First-principles data

## K2PtS2 (Immm)
r2SCAN+rVV10 results
ΔE_f: -1.12 eV per atom

## Ge7Si5 (#157)
HSE06 results
magnetic moment: 0.00 μ_B/atom

## KSiAsTe (#29)
r²SCAN results
hydrostatic piezoelectric coefficient d_h: 1.7 pC/N
lowest principal piezoelectric d coefficient (E ∥ polar axis): -0.3 pC/N
maximum shear-mode piezoelectric charge coefficient: 2.7 pC/N
maximum thickness-shear electromechanical coupling coefficient k²: 0.2 %

## fluorite-type cobalt disilicide
revTPSS results
density: 5.12 g/cm³
density of states at the Fermi level: 0.33 per eV per atom
lab value: density = 4.94 g/cm³ (fluorite, pycnometry)

## AuGaO2 (#194)
HSE06 results
calculated band-gap energy: 1.07 eV

## NbRuSi (#189)
linear response in r2SCAN results
λ_e-ph: 1.38

## Be2SiP2S (#119)
r²SCAN results
ΔE_f: -0.69 eV per atom

## Lu2Cu4O5 (#11)
an independent-particle absorption spectrum (r2SCAN, shifted to HSE06's gap) results
calculated absorption onset relative to the band gap: 0.75 eV
birefringence at 589 nm: 0.071
index of refraction at 589 nm: 2.36

## KNaGa2Sb8 (#31)
r2SCAN+rVV10 results
ΔE_f: -0.26 eV per atom

## CaScTaNbO3N3 (#146)
HSE06 results
ΔE_f: -2.18 eV per atom

## Ti2Ni2Sn (#136)
r²SCAN results
density: 7.51 g/cm³
decomposition energy ΔE_d (compound minus competing phases): 13 meV per atom
cohesion energy: 4.88 eV per atom
density of states at the Fermi level: 0.46 per eV per atom

## TlNi3ScHf3Te8 (P3m1)
r²SCAN results
shear modulus: 14 GPa
modulus of elasticity in tension: 35 GPa

## perovskite Ti3AlN
r²SCAN results
density: 4.41 g/cm³
decomposition energy ΔE_d (compound minus competing phases): 54 meV per atom
cohesion energy: 5.52 eV per atom
density of states at the Fermi level: 0.78 per eV per atom

## Hf3GeN (#63), spin-orbit: if heavy
the Boltzmann equation for a metal (r2SCAN, scaled by Ziman's formula, with PBEsol's spin-orbit correction) results
phonon-limited resistivity at 77 K from the Ziman formula (r2SCAN, including any spin-orbit correction): 5.27 μΩ·cm

## BaTe2O4F2·H2O (#15)
DD-r2SCANH with spin-orbit coupling results
DD-r²SCANH direct–fundamental gap difference E_g,dir − E_g: 0.00 eV

## ordered Hf0.5Zr0.5O2 (#119)
r²SCAN results
calculated minimum direct band gap: 4.85 eV

## Cs2Li2SnO4(001) (#2)
r²SCAN results
surface energy γ: 0.37 J/m2

## Gd6Si3B (Amm2)
r²SCAN results
atomic volume: 23.3 Å³ per atom

## CsMnCrF7 (C2)
r2SCAN+U results
ΔE_f: -2.98 eV per atom

## CrZrV2O6 (#146)
hybrid HSE06, Reuss's bound at 300 K results
Reuss bulk modulus B_R at 300 K (HSE06): 195.3 GPa

## SrPt (#194)
r2SCAN with spin-orbit coupling results
band gap calculated with r2SCAN including spin-orbit coupling: 0.00 eV

## CaCoN (#131), double counting: following, bands: r2scan, kelvin: 600
r2SCAN+DMFT at 600 K results
resistivity change with the assumed scattering rate scaled by 0.1: 21 %
DMFT power factor in the paramagnetic state at 600 K: 0.3 μW/(cm K²)
κ_e(600 K) from paramagnetic DMFT: 8.9 W/mK

## ReRhSi3 (#60), temperature: 300
r²SCAN results
lattice thermal conductivity along the most conductive direction at 300 K (BTE, r2SCAN): 7.01 W/mK
r2SCAN-BTE orientationally averaged lattice thermal conductivity at 300 K in the isotopically pure limit: 6.22 W/mK
4ph scattering rate Γ_4ph normalised by the total rate for heat-carrying modes at 300 K (BTE with r2SCAN force constants): 7.0 %
κ-weighted median phonon MFP (r2SCAN, BTE, 300 K): 49.9 nm
r2SCAN phonon thermal conductivity in the a direction at 300 K from Boltzmann transport theory: 6.05 W/mK
lattice thermal cond. κ_latt ∥ b (T = 300 K, r2SCAN, Boltzmann eq.): 5.54 W/mK

## CaCdTi2O6 (#6)
r2SCANh results
magnetic moment: 0.00 μ_B/atom